We ran evGW0 on Na2CdSiO4 (Pc) and found that its calculated energy gap is 5.7 eV.
When Cu2HgGeSe3S (Cm) is calculated with r²SCAN+rVV10, the crystal density is 6.31 g/cm³, the energy relative to competing phases is 11 meV per atom, the cohesive energy is 3.34 eV per atom and the DOS(E_F) is 0.00 per eV per atom.